Within HSE06 on r2SCAN geometries, Si3Ge (P-4m2) with a substitutional Mn concentration of 7.5×10²⁰/cm³ (6.25% of Ge lattice sites) (ordered alloy, periodic array of neutral dopants, at the undoped r2SCAN lattice, no spin-orbit coupling) (remark: not checked against measurements; its carriers are neither clearly free nor bound; the valence band edge is ill-defined) is found to have a calculated mean energy of the second-lowest majority-spin impurity band in the gap (above the valence band edge) of 0.74 eV, a calculated bottom of the second-lowest majority-spin impurity band in the gap (above the valence band edge) of 0.49 eV, a calculated top of the second-lowest majority-spin impurity band in the gap (above the valence band edge) of 0.88 eV, a filling of the second-lowest majority-spin impurity band in the gap of 0.0 %, a share on Mn of the second-lowest majority-spin impurity band in the gap of 21 % and a share on Mn's neighbors of the second-lowest majority-spin impurity band in the gap of 27 %.
C-substituted AlN (P63mc, Al-site dopant fraction 2.78%, dopant concentration 1.3×10²¹ cm⁻³) (periodic array of neutral dopants, at the undoped r2SCAN lattice, site symmetry m, no spin-orbit coupling) was studied in r2SCAN meta-GGA (remark: not checked against measurements), where its calculated mean energy of the second-lowest majority-spin impurity band in the gap (above the valence band edge) equals 2.65 eV, its calculated bottom of the second-lowest majority-spin impurity band in the gap (above the valence band edge) equals 2.57 eV, its calculated top of the second-lowest majority-spin impurity band in the gap (above the valence band edge) equals 2.70 eV, its filling of the second-lowest majority-spin impurity band in the gap equals 100 %, its share on C of the second-lowest majority-spin impurity band in the gap equals 49 % and its share on C's neighbors of the second-lowest majority-spin impurity band in the gap equals 25 %.
Within HSE06 on r2SCAN geometries, α-phase Ga2O3 (space group R-3c) with 6.25% of the Ga atoms replaced by Ce (2.6×10²¹ cm⁻³) (periodic array of neutral dopants, at the undoped r2SCAN lattice, no spin-orbit coupling) (remark: not checked against measurements; the valence band edge is ill-defined) is found to have a calculated mean energy of the second-lowest majority-spin impurity band in the gap (above the valence band edge) of 3.72 eV, a calculated bottom of the second-lowest majority-spin impurity band in the gap (above the valence band edge) of 3.71 eV, a calculated top of the second-lowest majority-spin impurity band in the gap (above the valence band edge) of 3.72 eV, a filling of the second-lowest majority-spin impurity band in the gap of 100 %, a share on Ce of the second-lowest majority-spin impurity band in the gap of 98 % and a share on Ce's neighbors of the second-lowest majority-spin impurity band in the gap of 1 %.